Computed values

Formula, Symmetry, Method, Result
La3Ir2Zn9, "Immm, orthorhombic", r2SCAN, Zn–Zn nearest-neighbor distance 2.55 Å; first-neighbor distance r(Ir–Zn) 2.58 Å; first-neighbor distance r(La–Zn) 3.04 Å
SrCaAg10, "Pmmm, orthorhombic", r2SCAN, orbital-resolved DOS at EF for Sr 4d (eV⁻¹ per Sr atom) 0.53; orbital-resolved DOS at EF for Ca 3d (eV⁻¹ per Ca atom) 0.38; orbital-resolved DOS at EF for Ag 4d (eV⁻¹ per Ag atom) 0.044
YScPd4Sn2, "R-3m, rhombohedral", r2SCAN, electronic density of states N(EF) with SO coupling 0.46 per eV per atom
W5RuPt4, "P4/mmm, tetragonal", r2SCAN, ρ × λ (worst axis) 44.7 ×10⁻¹⁶ Ω m²